DFT results

When Be-doped BAs (F-43m, 5.7×10²⁰ cm⁻³, 1.56% of B sites substituted) (periodic charge-neutral doping, pristine r2SCAN lattice constants, SOC not included) is calculated with TASK on r2SCAN geometries (remark: not checked against measurements), the free holes per dopant is 1.